r²SCAN-L predicts that cubic beryllium mercury sulfide Be3HgS4 in P-43m has a computed min. direct gap of 2.533 eV.
r²SCAN gives orthorhombic Bi2GeO5 in Cmc2_1 a median ħω of optical transitions of 7.261 eV.
HSE06+BSE predicts that Cd3HgS4 in Amm2 (-0.75% biaxial strain in the (010) plane) has a median ħω of optical transitions of 4.632 eV.
rev-vdW-DF2 gives tetragonal YPt2B2C in I4/mmm (under uniaxial strain of +2% in the [001] direction) a DOS near E_F (about ±0.2 eV) of 0.371 states/eV per atom.